## tetragonal SrTiO3(001) in a reconstructed, hydroxylated SrO-terminated form with OH shared between two Sr and lattice OH, after Br substitution of 1.7 OH nm⁻², 1.21 nm² surface cell
r2SCAN+rVV10 results
highest occupied level of the slab's upper half (relative to vacuum): -6.55 eV
lowest unoccupied level of the slab's upper half (relative to vacuum): -3.93 eV

## initially bare hexagonal La2O3(0001), after adsorbing 7.5 HCl per nm², 1.20 nm² cell
HSE06//r2SCAN+rVV10 results
remark: a rebuilt layer, which a real surface needn't reach
highest occupied level of the slab's upper half (relative to vacuum): -7.47 eV
lowest unoccupied level of the slab's upper half (relative to vacuum): -1.74 eV

## F-covered GaN(0001) having three F atoms for each four uppermost Ga, at an adsorbed HF coverage of 3.8 nm⁻², 1.05 nm² surface cell
r2SCAN+rVV10 results
remark: a rebuilt layer, which a real surface needn't reach; the polar slab has an unscreened field
highest occupied level of the slab's upper half (relative to vacuum): -7.63 eV
lowest unoccupied level of the slab's upper half (relative to vacuum): -5.04 eV

## bare m-ZrO2(001) + 11.2 HCl(ads)/nm² in a rearranged geometry, 1.07 nm² surface cell
HSE06//r2SCAN+rVV10 results
remark: a rebuilt layer, which a real surface needn't reach
highest occupied level of the slab's upper half (relative to vacuum): -8.89 eV
lowest unoccupied level of the slab's upper half (relative to vacuum): -4.34 eV

## Ge(100)-(2×1) slab with one H per dimer atom, after 2.3 HF molecules per nm² are adsorbed, 1.28 nm² surface cell
r2SCAN+rVV10 results
remark: a rebuilt layer, which a real surface needn't reach; this method missed its lab check on level shifts
highest occupied level of the slab's upper half (relative to vacuum): -5.37 eV
lowest unoccupied level of the slab's upper half (relative to vacuum): -3.83 eV

## (11-20) face of 4H-SiC, initially bare, after uptake of 18.6 H per square nanometre, 1.07 nm² surface cell
r2SCAN+rVV10 results
remark: a rebuilt layer, which a real surface needn't reach; this method missed its lab check on level shifts
highest occupied level of the slab's upper half (relative to vacuum): -5.58 eV
lowest unoccupied level of the slab's upper half (relative to vacuum): -2.20 eV

## OH-capped Si(111) with 5.2 OH per nm² swapped for F (one OH on every top Si before exchange), 1.15 nm² surface cell
r2SCAN+rVV10 results
remark: this method missed its lab check on level shifts
highest occupied level of the slab's upper half (relative to vacuum): -5.73 eV
lowest unoccupied level of the slab's upper half (relative to vacuum): -4.59 eV

## F-covered AlN(0001) having three F atoms for each four uppermost Al, at an adsorbed HF coverage of 1.0 nm⁻², 1.00 nm² surface cell
r2SCAN+rVV10 results
remark: a rebuilt layer, which a real surface needn't reach; the polar slab has an unscreened field
highest occupied level of the slab's upper half (relative to vacuum): -8.94 eV
lowest unoccupied level of the slab's upper half (relative to vacuum): -3.97 eV